Simulation summary

Compound, System, Method, Remark, Result
oxygen vacancy near the a-HfO₂/a-In₂O₃ interface, "1.7 Å into the amorphous HfO2 from interface 2, total charge +1, reaction: H in the O vacancy → the vacancy + H on a nearby anion", DFT-r2SCAN, one path at one site in one model; may include a change elsewhere in the stack; the products have a lower arrangement; only H's modes are counted; not checked against measurements, "ΔZPE of the forward barrier for H -0.080 eV; zero-point energy correction to the forward activation energy, with deuterium -0.056 eV; ZPE correction to the reverse activation energy (H) -0.174 eV; zero-point energy correction to the reverse barrier for deuterium -0.123 eV; ZPE correction to the reaction energy (H) 0.095 eV; ZPE correction to the reaction energy (D) 0.067 eV"
"cleavage of hydrogen from surface-bound CH₂CHC, with CHCHC and H both staying adsorbed, on TaSi₂(101̄2) terminated by silicon", -, harmonic transition-state theory on optB88-vdW//rev-vdW-DF2, the same calculation in rev-vdW-DF2 missed its lab check on barriers; the surface itself rearranges, log10 of the forward rate constant in s⁻¹ at 200 °C 6.9; log10 of the forward rate constant in s⁻¹ at 300 °C 7.9; log10 of the forward rate constant in s⁻¹ at 400 °C 8.7; log10 of the backward rate constant in site⁻¹ s⁻¹ at 300 °C and unit coverages 4.2
alpha-gallium nitride, "substitutional cadmium on the gallium site (CdGa), minimum-energy configuration at every charge state", DFT-r2SCAN, not checked against measurements, "relaxation volume of the defect with charge 0 8.2 Å^3; slope of the defect formation energy versus biaxial strain in the (001) plane (tensile positive) for charge state 0 -125 meV/%; minimum ∂E_form/∂ε over orientations, uniaxial tension along [100] with lateral relaxation, charge state 0 -78 meV/%; rate of change of the formation energy with uniaxial-stress tensile strain along [100], q = 0, highest value over orientations -24 meV/%"
Hf₀.₅Zr₀.₅O₂ (polar orthorhombic Pca2₁) doped with Zn on 3.12% of the cation sublattice and charge-balanced by vacancies on 1.56% of O sites, "zero external stress, one Zr₁₆Hf₁₅ZnO₆₃ SQS supercell, one domain, index 1 for the long axis and 3 for the polar axis, pointing along P relative to fluorite", r²SCAN+rVV10, not checked against measurements, stress-form piezoelectric constant (e33) -1.39 C/m²; stress-form piezoelectric constant (e31) -1.53 C/m²; stress-form piezoelectric constant (e32) -1.67 C/m²; stress-form piezoelectric constant (e15) -0.21 C/m²; stress-form piezoelectric constant (e24) 0.65 C/m²